Computed values

Q: What does r2SCAN+rVV10 give for the reaction Si2Cl6(g) → Si2Cl5* + Cl* (dissociative adsorption) at the two atoms of one dimer (bare Si and bare Si) on otherwise saturated Cl/Si(001)-(2×1) surface (2.36 nm² supercell)?
A: The length of the new Si-Si bond in the product is 2.35 Å and the length of the new Cl-Si bond in the product is 2.06 Å.

Q: What does r²SCAN give for the H_O substitutional defect in an Ru(0001)/amorphous HfO<sub>2</sub>/Ru(0001) metal-insulator-metal stack (within the amorphous HfO<sub>2</sub> layer, d = 9.0 Å from the electrode's outermost plane, interface 1, 3 Hf neighbours, 10.5×10¹³ cm^-2) (remark: one site in one model; includes another atom's leaving its site; includes a wider rearrangement of the stack; a lone defect's would differ; not checked against measurements)?
A: The formation energy at the electrode's Fermi level (against H2 molecules and O2 molecules) is 3.47 eV.

Q: What does transition-state theory with Eckart tunneling on PW6B95-D3(BJ)//ωB97X-D3(BJ) give for the gas-phase silylation Sc(Me-amd)3 + SiH4 → Sc(Me-amd)2(SiH3) + HMe-amd (HMe-amd: N,N'-dimethylacetamidine, Me-amd: N,N'-dimethylacetamidinate) (remark: not checked against measurements)?
A: The log10 of the rate constant in cm³ molecule⁻¹ s⁻¹ (100 °C, high-pressure limit) is -28.5, the log10 of the rate constant in cm³ molecule⁻¹ s⁻¹ (200 °C, high-pressure limit) is -24.0, the log10 of the rate constant in cm³ molecule⁻¹ s⁻¹ (300 °C, high-pressure limit) is -22.0 and the log10 of the rate constant in cm³ molecule⁻¹ s⁻¹ (400 °C, high-pressure limit) is -20.6.

Task: estimate the RPBE on r2SCAN geometries result for Re incorporated on the Al sublattice (Re<sub>Al</sub>) in titanium trialuminide [I4/mmm] (lowest-energy inequivalent site) (remark: not checked against measurements).
Answer: solution energy (against bulk Re and bulk Al) 0.90 eV

Q: What does rev-vdW-DF2 give for the band of the antisymmetric N-H stretch of NH2 bonded to Hf (3 modes per cell) at the reacting site after the step N-HfCl(NH2)2* + NH3 → N-Hf(NH2)3* + HCl (earlier: HfCl4 binds at N-H and loses Cl as HCl, then NH3 replaces the grafted group's Cl with NH2, releasing HCl (twice)) on β-Si<sub>3</sub>N<sub>4</sub>(0001) with 6.0 NH<sub>2</sub>/nm² and 6.0 NH/nm² (cell area 1.5 nm²) (remark: the product may have lower forms)?
A: The mean length of the stretching bonds is 1.023 Å.

Task: estimate the HISS result for an O dangling bond (backed by one Si) with added H near the interface of amorphous SiO2 on monolayer MoS2 (in the amorphous SiO<sub>2</sub>, 0.8 Å away from interface 2) (remark: one site in one model; a lower structure may be missing; the same calculation in HSE06 missed its lab check).
Answer: passivation reaction energy (negative if exothermic) exchanging atoms with H2 molecules (Fermi level at mid-gap of monolayer MoS2) -2.74 eV

Task: estimate the r2SCAN on r2SCAN+rVV10 geometries result for a C atom (bonded to 2 O and C) of intact adsorbed acetic acid on Cu(100) (clean surface) (surface coverage 0.99 nm⁻²).
Answer: Bader charge of C (ground state) 1.58 e, Bader charge of C (with the core hole, counting its charge) 0.35 e and adsorbate's gain of Bader electrons with the core hole (which overstates the charge transfer) 0.96

Q: What does r2SCAN+rVV10 on r2SCAN geometries give for one impact of a neutral 25 eV Ar atom on pristine (100) facet of MgO (incident along the normal, aimed at a point 0.1 Å from the highest Mg atom, on a line that passes 0.10 Å from Mg at the top and 0.09 Å from O 2.1 Å below the top, slab at 0 K, at the moment of the greatest force on the projectile) (remark: not checked against measurements; one trajectory, not a mean)?
A: The potential energy (relative to the slab at rest and the projectile far away) is 11.10 eV.